Simulation summary

YHf4Rh5 (space group P4/mmm) by r²SCAN → Y 4d orbital occupancy per atom 2.0, centroid of the occupied Y 4d PDOS (E_F = 0) -2.26 eV, Hf 5d orbital occupancy per atom 2.8, centroid of the occupied Hf 5d PDOS (E_F = 0) -3.34 eV, Rh 4d orbital occupancy per atom 8.3, centroid of the occupied Rh 4d PDOS (E_F = 0) -3.25 eV
Ba2PdAl3 (space group P63/mmc, No. 194) by r²SCAN → Ba 5p orbital occupancy per atom 5.9, centroid of the occupied Ba 5p PDOS (E_F = 0) -13.81 eV, Pd 4d orbital occupancy per atom 9.4, centroid of the occupied Pd 4d PDOS (E_F = 0) -3.20 eV, Al 3p orbital occupancy per atom 2.5, centroid of the occupied Al 3p PDOS (E_F = 0) -2.12 eV
Na2TlCeSe4 (space group P2/m, No. 10) by r2SCAN+rVV10 → Tl 6s orbital occupancy per atom 1.3, centroid of the occupied Tl 6s PDOS (E_F = 0) -6.15 eV, Tl 6p orbital occupancy per atom 1.4, Ce 5d orbital occupancy per atom 1.9, Ce 4f orbital occupancy per atom 1.1, centroid of the occupied Ce 4f PDOS (E_F = 0) -0.55 eV
La12Ga9Ge11 (space group Amm2, No. 38) by r²SCAN → Ga 4p orbital occupancy per atom 1.9, centroid of the occupied Ga 4p PDOS (E_F = 0) -2.64 eV, Ge 4s orbital occupancy per atom 1.3, centroid of the occupied Ge 4s PDOS (E_F = 0) -8.18 eV, Ge 4p orbital occupancy per atom 2.7, centroid of the occupied Ge 4p PDOS (E_F = 0) -2.54 eV
La6AlTe5 (space group C2/m, No. 12) by r2SCAN+rVV10 → La 5d orbital occupancy per atom 2.1, centroid of the occupied La 5d PDOS (E_F = 0) -2.64 eV, La 4f orbital occupancy per atom 0.2, centroid of the occupied La 4f PDOS (E_F = 0) -2.02 eV, Al 3p orbital occupancy per atom 2.3, centroid of the occupied Al 3p PDOS (E_F = 0) -0.87 eV
La4SnBiSe2 (space group P2/m) by r2SCAN+rVV10 → Sn 5p orbital occupancy per atom 3.0, centroid of the occupied Sn 5p PDOS (E_F = 0) -1.26 eV, Bi 6s orbital occupancy per atom 1.5, centroid of the occupied Bi 6s PDOS (E_F = 0) -10.70 eV, Bi 6p orbital occupancy per atom 3.6, centroid of the occupied Bi 6p PDOS (E_F = 0) -2.17 eV
Cr2PaSbO8 (space group I-4m2, No. 119) by r2SCAN+U → Sb 5s orbital occupancy per atom 1.7, VBM-referenced center of mass of the occupied Sb 5s partial DOS -6.77 eV, Sb 5p orbital occupancy per atom 1.2, VBM-referenced center of mass of the occupied Sb 5p partial DOS -5.93 eV, O 2p orbital occupancy per atom 4.8, VBM-referenced center of mass of the occupied O 2p partial DOS -4.36 eV
La3GdZr4O14 (space group R-3m, No. 166) by r²SCAN → La 5d orbital occupancy per atom 1.1, VBM-referenced center of mass of the occupied La 5d partial DOS -2.36 eV, La 4f orbital occupancy per atom 0.2, VBM-referenced center of mass of the occupied La 4f partial DOS -1.30 eV, Gd 5d orbital occupancy per atom 1.1, VBM-referenced center of mass of the occupied Gd 5d partial DOS -2.30 eV
Y6Mg5Sb (space group Cmmm, No. 65) by r²SCAN → Y 4d orbital occupancy per atom 2.5, centroid of the occupied Y 4d PDOS (E_F = 0) -1.26 eV, Sb 5s orbital occupancy per atom 1.5, centroid of the occupied Sb 5s PDOS (E_F = 0) -9.92 eV, Sb 5p orbital occupancy per atom 3.9, centroid of the occupied Sb 5p PDOS (E_F = 0) -3.21 eV
Zr3RhPd2Al3 (space group P-62m) by r²SCAN → Al 3p orbital occupancy per atom 2.3, centroid of the occupied Al 3p PDOS (E_F = 0) -2.81 eV
AuSn5P4 (space group I4/mmm) by r²SCAN → Au 5d orbital occupancy per atom 9.6, centroid of the occupied Au 5d PDOS (E_F = 0) -5.06 eV, Sn 5s orbital occupancy per atom 1.6, centroid of the occupied Sn 5s PDOS (E_F = 0) -6.88 eV, Sn 5p orbital occupancy per atom 2.2, P 3p orbital occupancy per atom 3.7
Ba2Au5Ga (space group I4mm, No. 107) by r²SCAN → Ba 5p orbital occupancy per atom 6.0, centroid of the occupied Ba 5p PDOS (E_F = 0) -14.12 eV, Au 5d orbital occupancy per atom 9.8, centroid of the occupied Au 5d PDOS (E_F = 0) -4.58 eV, Ga 4s orbital occupancy per atom 1.4, centroid of the occupied Ga 4s PDOS (E_F = 0) -6.87 eV